DFT results

C12H7NO3 in P-1, at 2 GPa by rSCAN -> theoretical Eg (direct) 2.092 eV
33R-carborundum, at 8 gigapascals by HSE06 hybrid DFT -> theoretical Eg (direct) 4.178 eV; vs expt.: SiC (cubic, F-43m) at ambient pressure: smallest direct gap = 6.0 eV (300 K)
C12H8AuN5O3 in C2 by HSE06+D3(BJ) -> theoretical Eg (direct) 2.416 eV, direction-averaged hole mass mh (harmonic mean) 1.613 m0
AlAuTe2 in I-42d by HSE06 hybrid DFT -> theoretical Eg (direct) 1.138 eV, direction-averaged hole mass mh (harmonic mean) 0.211 m0
Zn2HgTe3 in P1, +2.4% uniaxial strain along [001], other dimensions held by r2SCANh -> theoretical Eg (direct) 1.069 eV
C3H7PO2 in P-1, at 4 GPa by DD-PBE0 -> theoretical Eg (direct) 6.719 eV
SnO2 in Fd-3m, +4.5% shear strain between [110] and [001] by HSE06@PBE -> theoretical Eg (direct) 3.503 eV; vs expt.: unstrained SnO2 (P42/mnm): band gap = 3.6 eV (bulk)
Mg4SrO5 in C2/m by HSE06 hybrid DFT -> theoretical Eg (direct) 5.140 eV
Be5Cd3S4Se4 in P3m1 by HSE06 hybrid DFT -> theoretical Eg (direct) 1.700 eV, direction-averaged hole mass mh (harmonic mean) 0.435 m0
C2H9N4Te4P in Cc by rVV10 -> theoretical Eg (direct) 0.905 eV
selenium(IV) oxide in Pmc21, +1.5% (100) biaxial strain by HSE06+D3 -> theoretical Eg (direct) 5.574 eV, optical transition energy (median) 9.157 eV, ΔE vs. the undeformed cell 0.313 meV/atom, average in-plane stress (σxx + σyy)/2 (tensile > 0) 0.596 GPa
Ge3SeTe2 in P3m1 by evGW0@r2SCAN -> theoretical Eg (direct) 0.784 eV